First-principles data

With RPBE on r2SCAN geometries, we obtain for Ir migration by the vacancy mechanism in TaC in Fm-3m (on Ta's site, paired with a vacancy of Ta) (remark: the same calculation in r2SCAN missed its lab check) a diffusion activation energy at constant vacancy concentration of 4.07 eV.
Calculations on vacancy-assisted platinum migration in ZrSi2 (zirconium disilicide) in Cmcm (on Si's site, paired with a Si vacancy, axes c < a < b) with RPBE on r2SCAN geometries (remark: the same calculation in r2SCAN missed its lab check) yield a diffusion activation energy at constant vacancy concentration of 1.87 eV.